With r²SCAN+rVV10, we obtain for C$_2$HN$_7$O$_6$ in No. 14 a formation enthalpy of 0.03 eV atom⁻¹.